Computed values

A Bi-on-Se substitution (next to 3 Sn) in NbSn2S4Se2 (P3m1) (1 in 8) was studied in PBE+D3(BJ), where its density of states within about 0.4 eV of the Fermi level equals 0.345 states/eV per atom. A film with its surfaces parallel to the (001) planes of TiAu2 (about 13 Å thick, with Hg for the outermost Au) was studied in r2SCAN meta-GGA (remark: doubtful), where its spin polarisation near the Fermi level equals -6.21 %. Within DFT-LDA, a 2D sheet of Sb2Te3 is found to have a formation energy of 0.01 eV/atom. Within DFT (PBEsol), the (11-20) facet of ordered LiTa0.5Nb0.5O3 (R-3) (10.3 Å film) is found to have an ionization energy of 7.06 eV. Within DFT (PBEsol), the (010) facet of Ga3As2Sb (Imm2) (12.3 Å film) is found to have a surface energy of 0.69 J/m2. Within DFT (PBEsol), the (0001) facet of Li2AgP (P6_3/mmc) (7.6 Å film) is found to have a surface energy of 0.49 J/m2. NaYSe2 (R-3m) was studied in DFT (PBEsol), where its static dielectric constant equals 14.1. Within PBE+D3(BJ), Cl substituting for Se in Al4SeS3 (P3m1) (1 in 4) (remark: doubtful: the moment doesn't fit the electron count, so bands are partly filled on this k-mesh) is found to have a net spin moment of the cell of 0.757 μB and a largest spin moment on one atom of 0.033 μB. Within DFT (PBEsol), the (11-20) facet of TaNbCN (R3m) (7.8 Å film) is found to have a work function of 3.96 eV. The (11-20) facet of ordered GaP0.5As0.5 (P3m1) (5.9 Å film) was studied in PBEsol+D3(BJ), where its ionization energy equals 5.42 eV. The (010) surface of Mg2ZnSi3N6 (Cm) (13.8 Å film) was studied in DFT (PBE), where its electron affinity equals 3.34 eV. Within HSE06 hybrid DFT, trigonal Te (P3121) is found to have a theoretical band gap of 0.58 eV. Measurements on Te (P3121) find a band gap of 0.32 eV (300 K, direct). Within DFT (PBEsol), SrMg2CS (P3m1) is found to have a lattice constant a of 3.952 Å and a lattice constant c of 7.020 Å. ordered In0.5Ga0.5S (R3m) was studied in r2SCAN+D3(BJ), where its theoretical smallest direct gap equals 1.295 eV. A neutral Mg vacancy (site 1 of 2) in Mg3ZnSe4 (R-3m) (32-atom cell) was studied in DFT (PBEsol), where its mean outward shift of the defect site's first shell of neighbours equals 0.031 Å and its largest shift of a host atom equals 0.077 Å. NbW3S4Se4 (R3m) was studied in PBE+D3(BJ) (remark: doubtful), where its density of states within about 0.4 eV of the Fermi level equals 0.265 states/eV per atom. Within DFT (PBE), a film with its surfaces parallel to the (110) planes of MnNi2 (about 8 Å thick) is found to have a lattice constant a of 3.719 Å, a lattice constant b of 10.21 Å, a mean distance to the nearest neighbour of 2.438 Å and a height between the outermost atoms of 5.992 Å. Hf2Ti3MoN6 (Cm) was studied in DFT (PBEsol), where its lattice constant a equals 13.39 Å, its lattice constant b equals 3.049 Å, its lattice constant c equals 6.123 Å, its density equals 9.294 g/cm³, its mean distance to the nearest neighbour equals 2.113 Å and its β of the conventional cell equals 103.4 °. The (11-20) facet of SnPbSTe (R3m) (8.8 Å film) was studied in DFT (PBE), where its ionization energy equals 4.56 eV. Within vdW-DF-C09, LaZrBr2 (R3m) is found to have a density of states within about 0.2 eV of the Fermi level of 1.127 states/eV per atom and a mean Fermi velocity of 1.024 10⁵ m/s. The (11-20) facet of GaAlNAs (R3m) (7.1 Å film) was studied in DFT (PBE), where its ionization energy equals 4.84 eV. ordered Cd0.25Hg0.75Te (P-43m) was studied in Stillinger-Weber (force field), where its shear modulus (Hill average) equals 15.72 GPa, its Young's modulus (Hill average) equals 41.97 GPa, its energy of mixing from HgTe and CdTe in the F-43m structure equals 0.015 meV/atom, its Poisson's ratio (Hill average) equals 0.335, its longitudinal speed of sound in a polycrystal equals 2.901 km/s and its transverse speed of sound in a polycrystal equals 1.445 km/s. The (10-11) surface of R8 Si (R-3) (5.8 Å film, hydrogen-capped) was studied in DFT-LDA (remark: doubtful: it includes the strain energy of another functional's geometry), where its surface energy relative to the bulk and H2 molecules equals -0.052 J/m². Within HSE06@PBE, a neutral Se-on-Te antisite (site 1 of 2) in a sheet of Al8Te4SeS3 (32-atom cell) is found to have a theoretical widest gap near the Fermi level of 2.080 eV and a theoretical gap between filled and empty levels of 2.080 eV.